Calculated properties

| Compound | Symmetry | Case | Method | Remark | Result |
|---|---|---|---|---|---|
| Ti₂NbIn | P4/mmm | - | r2SCAN meta-GGA | - | in-plane ρλ product 8.305 10⁻¹⁶ Ω m²; c-axis resistivity–mean free path product 20.41 10⁻¹⁶ Ω m² |
| ZrMn2O6 | P-31m | - | DFT (PBEsol) | not the ground state | highest spin magnetic moment among all atomic sites 2.490 μ_B |
| BaAu₂SiTe₃Se | P1 | +0.8% uniaxial deformation along [100] | WC | - | calculated smallest valence-to-conduction band gap at the same k-point 0.813 eV |
| Si₄GeC₃ | P4̄3m | (001) plane strained biaxially by -0.8% | r2SCAN meta-GGA | without LO-TO splitting | highest-frequency Γ mode without LO–TO splitting 674 1/cm |